{"formula": "Ag5Pb2O6", "sg": "P-31m", "case": "O_i^0, simulation box of 39 atoms", "xc": "DFT (r2SCAN)", "maximum host-atom displacement [Å]": 0.401}
{"formula": "Au2Sb", "sg": "P63/mmc", "case": "(0001) face, 4.3 Å thick", "xc": "DFT (r2SCAN)", "surface energy σ [J/m2]": 1.18}